{"formula": "Mg2BaSe2S", "sg": "Cmc21", "xc": "DFT-r2SCAN", "ρ_calc [g cm⁻³]": 3.46, "energy above the convex hull of competing phases [meV atom⁻¹]": 110, "cohesive energy of the solid [eV per atom]": 3.98}
{"formula": "ReUB4", "sg": "Cmmm", "xc": "DFT-r2SCAN", "ρ_calc [g cm⁻³]": 12.55, "energy above the convex hull of competing phases [meV atom⁻¹]": -25, "density of states at the Fermi level [per eV per atom]": 0.33}
{"formula": "cubic lead hafnium oxide", "xc": "r2SCAN+rVV10", "ρ_calc [g cm⁻³]": 10.29, "energy above the convex hull of competing phases [meV atom⁻¹]": 52, "cohesive energy of the solid [eV per atom]": 6.44}
{"formula": "RhV3H", "sg": "P42/mmc", "xc": "DFT (LDA)", "ρ_calc [g cm⁻³]": 7.95, "density of states at the Fermi level [per eV per atom]": 0.78}
{"formula": "K2PtAs2S6", "sg": "P-3", "xc": "DFT-r2SCAN", "ρ_calc [g cm⁻³]": 3.86, "energy above the convex hull of competing phases [meV atom⁻¹]": 21, "cohesive energy of the solid [eV per atom]": 3.48}
{"formula": "LaRaTlBr6", "sg": "P-6", "xc": "r2SCAN+rVV10", "ρ_calc [g cm⁻³]": 6.05, "cohesive energy of the solid [eV per atom]": 3.99}
{"formula": "LiBF4", "sg": "I41/amd", "xc": "DFT-r2SCAN", "ρ_calc [g cm⁻³]": 2.72, "energy above the convex hull of competing phases [meV atom⁻¹]": 31, "cohesive energy of the solid [eV per atom]": 5.02, "experiment": "LiBF4 (orthorhombic): density = 1.967 g/cm³"}
{"formula": "KCrMoS4", "sg": "Pm", "xc": "r2SCAN+rVV10", "ρ_calc [g cm⁻³]": 3.46, "energy above the convex hull of competing phases [meV atom⁻¹]": 143, "cohesive energy of the solid [eV per atom]": 4.30}
{"formula": "fergusonite LuNbO4", "sg": "C2/c", "xc": "r2SCAN+rVV10", "ρ_calc [g cm⁻³]": 7.83, "energy above the convex hull of competing phases [meV atom⁻¹]": -111, "cohesive energy of the solid [eV per atom]": 7.28}
{"formula": "WTa2Bi2K2O12", "sg": "Pc", "case": "spin polarization neglected", "xc": "DFT-r2SCAN", "ρ_calc [g cm⁻³]": 8.01, "cohesive energy of the solid [eV per atom]": 5.75}
{"formula": "InMg2AgS4", "sg": "Cm", "xc": "DFT-r2SCAN", "ρ_calc [g cm⁻³]": 3.51, "energy above the convex hull of competing phases [meV atom⁻¹]": 39}
{"formula": "mercurous oxide", "sg": "P-3m1", "xc": "r2SCAN+rVV10", "ρ_calc [g cm⁻³]": 13.66, "energy above the convex hull of competing phases [meV atom⁻¹]": 81, "cohesive energy of the solid [eV per atom]": 1.66, "density of states at the Fermi level [per eV per atom]": 0.12}